PBE0-D3(BJ) on r2SCAN+rVV10 geometries gives the reaction Si-C + HBr → Si-Br + H-C of one molecule with one Si-C bond in hydrogen-free a-SiOC containing 9 at.% carbon (Si42C10O64 cell) (at one 1.89 Å bond picked as typical, with the attacked Si bonded to 2 O and 2 C, and the leaving C to 4 Si at angles of 82°, 112° and 120° to the bond) (remark: barely checked against measurements; the glass is a bond-switching model; probably about 0.2 eV too low, to judge by coupled cluster on molecules) a relative TS energy ΔETS (w.r.t. the gas-phase reactant and guest-free glass) of 2.98 eV and an activation barrier ΔE‡ referenced to the molecule's most stable precursor state at the bond of 3.45 eV. r2SCAN on r2SCAN+rVV10 geometries gives the reaction Zr-O + H2 → Zr-H + H-O of one molecule with one Zr-O bond in Zr2Al2O7 with an amorphous structure (mean over 3 typical bonds) (remark: barely checked against measurements; a learned potential made the glass; probably about 0.2 eV too low, to judge by coupled cluster on molecules; the search is unsure in glasses with a metal; at some sites the attacked bond doesn't fully break; at some sites a higher saddle may lie on the way) a relative TS energy ΔETS (w.r.t. the gas-phase reactant and guest-free glass) of 2.49 eV. PBE0-D3(BJ) on r2SCAN+rVV10 geometries gives the reaction Si-N + H2 → Si-H + H-N of one molecule with one Si-N bond in Si4O5N2 with an amorphous structure (lowest found in a search over such bonds) (remark: barely checked against measurements; a learned potential made the glass; probably about 0.2 eV too low, to judge by coupled cluster on molecules) a relative TS energy ΔETS (w.r.t. the gas-phase reactant and guest-free glass) of 1.16 eV. rev-vdW-DF2 on r2SCAN+rVV10 geometries predicts that the reaction Si-CH3 + CH3OH → Si-OCH3 + CH4 of one molecule with one Si-CH3 bond in amorphous carbon-doped silicon oxide (SiCOH) with a methyl/Si molar ratio of unity (represented by Si22C22O33H66) (at one 1.84 Å bond picked as typical, with the attacked Si bonded to 3 O and 1 C, and the leaving C to 3 H and 1 Si at angles of 110°, 111° and 112° to the bond) (remark: barely checked against measurements; the glass is a bond-switching model; probably about 0.2 eV too low, to judge by coupled cluster on molecules) has a relative TS energy ΔETS (w.r.t. the gas-phase reactant and guest-free glass) of 1.86 eV and an activation barrier ΔE‡ referenced to the molecule's most stable precursor state at the bond of 1.84 eV. rev-vdW-DF2 on r2SCAN+rVV10 geometries gives the reaction As-Se + HCl → As-Cl + H-Se of one molecule with one As-Se bond in amorphous As2Se3 (at one 2.42 Å bond picked for a low transition state, with the attacked As bonded to 3 Se, and the leaving Se to 2 As at an angle of 105° to the bond) (remark: barely checked against measurements; a learned potential made the glass; probably about 0.2 eV too low, to judge by coupled cluster on molecules; the attacked bond doesn't fully break) a relative TS energy ΔETS (w.r.t. the gas-phase reactant and guest-free glass) of 0.12 eV and an activation barrier ΔE‡ referenced to the molecule's most stable precursor state at the bond of 0.54 eV. rev-vdW-DF2 on r2SCAN+rVV10 geometries gives the reaction W-O + H2S → W-SH + H-O of one molecule with one W-O bond in amorphous WO3 (at one 1.93 Å bond picked as typical, with the attacked W bonded to 6 O, and the leaving O to 2 W at an angle of 109° to the bond) (remark: barely checked against measurements; a learned potential made the glass; its cells are open ones, with large voids; probably about 0.2 eV too low, to judge by coupled cluster on molecules; the search is unsure in glasses with a metal; the attacked bond doesn't fully break; a higher saddle may lie on the way) a relative TS energy ΔETS (w.r.t. the gas-phase reactant and guest-free glass) of 0.65 eV and an activation barrier ΔE‡ referenced to the molecule's most stable precursor state at the bond of 1.11 eV. rev-vdW-DF2//r2SCAN+rVV10 predicts that the etch step (*N)2(*NH)Si(OH) + HCOOH(g) → (*N)(*NH)Si(OCHO)(OH) + *NH (HCOOH breaking the Si-N back bond (to *N)) on NH2/NH-terminated β-Si3N4(0001) (6.0 NH2/nm², 6.0 NH/nm²) (1.50 nm² cell) (remark: r2SCAN+rVV10 missed its lab check on barriers; a higher saddle may lie on the way) has a ΔETS vs. isolated reactants of 1.20 eV. PBE0-D3(BJ) on r2SCAN+rVV10 geometries predicts that the reaction C=C + NH3 → C(NH2)-CH of one molecule with one C=C bond in a-C:H with 36 at.% H (modeled as C96H54) (at one 1.34 Å bond picked as typical, with the attacked C bonded to 1 H and 2 C, and the double bond's other C to 3 C at angles of 117° and 126° to the bond) (remark: barely checked against measurements; the glass is a bond-switching model; probably about 0.2 eV too low, to judge by coupled cluster on molecules) has a relative TS energy ΔETS (w.r.t. the gas-phase reactant and guest-free glass) of 3.22 eV and an activation barrier ΔE‡ referenced to the molecule's most stable precursor state at the bond of 2.61 eV. r2SCAN on r2SCAN+rVV10 geometries predicts that the reaction Ge-Ge + H2 → Ge-H + H-Ge of one molecule with one Ge-Ge bond in GeSe with an amorphous structure (at one 2.7 Å bond picked for a low transition state, with the attacked Ge bonded to 3 Se and 1 Ge, and the leaving Ge to 2 Se and 2 Ge at angles of 101°, 113° and 127° to the bond) (remark: barely checked against measurements; a learned potential made the glass; other bonds change too; probably about 0.2 eV too low, to judge by coupled cluster on molecules) has a relative TS energy ΔETS (w.r.t. the gas-phase reactant and guest-free glass) of 0.96 eV and an activation barrier ΔE‡ referenced to the molecule's most stable precursor state at the bond of 0.41 eV. RPBE//r2SCAN+rVV10 predicts that the ligand transfer O* + BF3 → O-BF2* + F*, which hands F to a top Zn atom (originally bonded to 3 O) on bare wurtzite ZnO(10-10) (1.34 nm² cell) (remark: not checked against measurements; a higher saddle may lie on the way; the saddle covers only a later part of the step) has a ΔETS (relative to the separated reactants) of -0.54 eV. r2SCAN+rVV10 predicts that the reaction Si-O + H2 → Si-H + H-O of one molecule with one Si-O bond in normal-density amorphous SiO2 generated by bond switching (at one 1.64 Å bond picked for a low transition state, with the attacked Si bonded to 4 O, and the leaving O to 2 Si at an angle of 129° to the bond) (remark: barely checked against measurements; the glass is a bond-switching model; probably about 0.2 eV too low, to judge by coupled cluster on molecules) has a relative TS energy ΔETS (w.r.t. the gas-phase reactant and guest-free glass) of 1.98 eV and an activation barrier ΔE‡ referenced to the molecule's most stable precursor state at the bond of 2.11 eV. r2SCAN on r2SCAN+rVV10 geometries predicts that the reaction Si-CH3 + HBr → Si-Br + CH4 of one molecule with one Si-CH3 bond in porous organosilicate glass (SiCOH) with two methyl groups to three Si (modelled as Si27C18O45H54) (at one 1.84 Å bond picked as typical, with the attacked Si bonded to 3 O and 1 C, and the leaving C to 3 H and 1 Si at angles of 110°, 111° and 112° to the bond) (remark: barely checked against measurements; the glass is a bond-switching model; probably about 0.2 eV too low, to judge by coupled cluster on molecules) has a relative TS energy ΔETS (w.r.t. the gas-phase reactant and guest-free glass) of 1.71 eV and an activation barrier ΔE‡ referenced to the molecule's most stable precursor state at the bond of 1.92 eV.